PET-OMAD-S (machine-learned potential) run on MgCd4SeTe4 (space group I-4m2, No. 119) finished: bulk modulus = 40 GPa
PBEsol run on sodium aluminum sulfide (NaAlS2) (space group P-3m1, No. 164) finished: bulk modulus = 63 GPa
PBEsol run on scandium niobate (ScNbO4) (space group C2/m, No. 12) finished: bulk modulus = 165 GPa
PBEsol run on Ti-Rh-Pt-Zn compound Ti2RhPtZn2 (space group P-6m2, No. 187) finished: bulk modulus = 178 GPa